Calculated properties

PBEsol run on WC-type ZrSe [P-6m2] finished: lowest optical phonon frequency at Γ (imaginary shown as negative) = 238.2 1/cm
PBEsol run on CaNi2Al [R-3m] finished: lowest optical phonon frequency at Γ (imaginary shown as negative) = 118.0 1/cm, ρ_ph(300 K) in the ab plane = 7.780 uOhm cm, ρ_c (phonon-limited, 300 K) = 37.31 uOhm cm, e-ph coupling constant = 0.277, electronic MFP λ_e (T = 300 K) = 9.710 nm
HISS run on hexagonal FeGa₂Al₆ [P-62m] finished: lowest optical phonon frequency at Γ (imaginary shown as negative) = 82.74 1/cm
PET-OMat-S (machine-learned potential) run on monoclinic TiWGeSi₃ [C2] finished: lowest optical phonon frequency at Γ (imaginary shown as negative) = 138.7 1/cm
PET-OMAD-S+D3(BJ) (machine-learned potential) run on monoclinic Tl₂Ga₃P₃S₃ [Pm] finished: lowest optical phonon frequency at Γ (imaginary shown as negative) = 27.62 1/cm
PBEsol run on cubic ZrPdAuSn [F-43m] finished: lowest optical phonon frequency at Γ (imaginary shown as negative) = 82.67 1/cm
PBEsol run on monoclinic Ga₃AlP₄ [Cm] finished: lowest optical phonon frequency at Γ (imaginary shown as negative) = 70.52 1/cm
r2SCAN run on monoclinic Pd₂AuIn₄ [C2/m], +1.5% shear strain between [010] and [001] (remark: doubtful: the k-mesh, or the interpolation on it, may be too coarse) finished: lowest optical phonon frequency at Γ (imaginary shown as negative) = 62.42 1/cm
r²SCAN+D3(BJ) run on hexagonal Sb2Te [P-3m1], +2% biaxial strain in the (0001) plane finished: lowest optical phonon frequency at Γ (imaginary shown as negative) = 24.66 1/cm
PBEsol run on hexagonal Hf₆PtAl₂ [P-62m], -3% biaxial strain in the (11-20) plane finished: lowest optical phonon frequency at Γ (imaginary shown as negative) = 78.64 1/cm
r2SCAN run on Sn7S5Se2 [R-3m], on the lattice of Pb7S5Se2 finished: lowest optical phonon frequency at Γ (imaginary shown as negative) = -109.1 1/cm
PET-OMat-S (machine-learned potential) run on tetragonal Ta₂WNb₂ [I4mm] finished: lowest optical phonon frequency at Γ (imaginary shown as negative) = 63.55 1/cm
PBEsol run on tetragonal LaOsGe₃ [I4mm] finished: lowest optical phonon frequency at Γ (imaginary shown as negative) = 96.15 1/cm
PBEsol run on tetragonal SrMgAg₅ [I-4m2] finished: lowest optical phonon frequency at Γ (imaginary shown as negative) = 66.67 1/cm, ρ_ph(300 K) in the ab plane = 9.420 uOhm cm, ρ_c (phonon-limited, 300 K) = 10.60 uOhm cm, e-ph coupling constant = 0.228, electronic MFP λ_e (T = 300 K) = 16.47 nm
r2SCAN run on cubic AlVO₄ [F-43m], +2% biaxial strain in the (001) plane finished: lowest optical phonon frequency at Γ (imaginary shown as negative) = 43.85 1/cm
PET-OMat-S (machine-learned potential) run on tetragonal AlPS₄ [I-4] finished: lowest optical phonon frequency at Γ (imaginary shown as negative) = 90.11 1/cm, mean phonon thermal conductivity κ_ph at a temperature of 300 K = 7.029 W/(m·K), lattice thermal conductivity κ_⊥ (normal to c) at 300 K = 6.937 W/(m·K), c-axis κ_lat at 300 K = 7.211 W/(m·K), κ_l,avg (300 K, no isotope scattering) = 7.079 W/(m·K)